Simulation summary

- tetragonal TiBaO3, substitutional Pd on the Ba site (Pd_{Ba}): r²SCAN (remark: the perfect host is probably unstable at 0 K) closest palladium–oxygen distance, charge state -1 2.20 Å, displacement of Pd from the lattice site in charge state -1 0.57 Å, closest palladium–oxygen distance, charge state -2 2.62 Å, displacement of Pd from the lattice site in charge state -2 0.50 Å